## alpha-cristobalite SiO2(101) with a surface Cl concentration of 4.9 atoms nm⁻², HfCl4 adsorbed, supercell area of 1.63 nm²
r²SCAN+rVV10 results
adsorption-induced change in cell dipole moment, positive with the positive end outward: -0.24 e Å
shift in the adsorption energy due to zero-point vibrations: 0.02 eV
entropy change on adsorption (harmonic approximation, 250 °C, 1 bar): -164 J/(mol K)